formula; symmetry; theory; largest on-site spin moment [Bohr magnetons]
tetragonal hafnium vanadium oxide HfV3O8; P-4m2; DFT-PBEsol; 1.052
orthorhombic intermetallic Eu3Ag8Sn3; Pnnm; PBE+U; 6.750